{"compound": "K2Zn2O3", "space_group": "P2_1/c, No. 14", "method": "r2SCAN", "ρ [g/cc]": 4.11, "energy relative to competing phases [meV/atom]": 1, "cohesive energy Ec [eV/atom]": 3.41}
{"compound": "Fe2NiGa inverse Heusler alloy", "method": "r2SCAN", "ρ [g/cc]": 8.52, "energy relative to competing phases [meV/atom]": 28, "cohesive energy Ec [eV/atom]": 4.39, "DOS at EF [per eV per atom]": 0.41}
{"compound": "Y7ScIn8Te16", "space_group": "R-3m, No. 166", "method": "HSEsol", "ρ [g/cc]": 5.85, "energy relative to competing phases [meV/atom]": 27}
{"compound": "ScGeSe", "space_group": "P4/nmm, No. 129", "method": "r2SCAN", "ρ [g/cc]": 5.55, "energy relative to competing phases [meV/atom]": 140, "cohesive energy Ec [eV/atom]": 4.65, "DOS at EF [per eV per atom]": 0.35}
{"compound": "GdCl2", "space_group": "P6_3/mmc, No. 194", "method": "r2SCAN+rVV10", "ρ [g/cc]": 4.87, "energy relative to competing phases [meV/atom]": -15, "cohesive energy Ec [eV/atom]": 4.73}
{"compound": "Fe5Ga3", "space_group": "Cmmm", "method": "r2SCAN", "ρ [g/cc]": 7.98, "energy relative to competing phases [meV/atom]": 28, "cohesive energy Ec [eV/atom]": 4.07, "DOS at EF [per eV per atom]": 0.36}
{"compound": "NiCrO4", "space_group": "Cmcm, No. 63", "method": "r2SCAN", "ρ [g/cc]": 4.27, "energy relative to competing phases [meV/atom]": -91, "cohesive energy Ec [eV/atom]": 4.90}
{"compound": "ilmenite-type AgSbO3", "method": "r2SCAN", "ρ [g/cc]": 6.67, "cohesive energy Ec [eV/atom]": 3.92}
{"compound": "Al72AsO72N23", "space_group": "P3m1, No. 156", "method": "r2SCAN", "ρ [g/cc]": 3.77, "energy relative to competing phases [meV/atom]": 89, "cohesive energy Ec [eV/atom]": 6.16}
{"compound": "Hf5O2N5", "space_group": "C2/m", "method": "r2SCAN", "ρ [g/cc]": 11.86, "energy relative to competing phases [meV/atom]": 60, "cohesive energy Ec [eV/atom]": 7.44, "DOS at EF [per eV per atom]": 0.08}
{"compound": "3R-NbSe2", "space_group": "R3m", "system": "no spin", "experimental value": "NbSe2 (hexagonal, high-temperature form): density 6.46 g/cm³", "method": "r2SCAN+rVV10", "ρ [g/cc]": 6.23, "cohesive energy Ec [eV/atom]": 5.03, "DOS at EF [per eV per atom]": 0.917}
{"compound": "Li7Mg6", "space_group": "R-3m", "method": "r2SCAN", "ρ [g/cc]": 1.23, "energy relative to competing phases [meV/atom]": 34, "cohesive energy Ec [eV/atom]": 1.65, "DOS at EF [per eV per atom]": 0.39}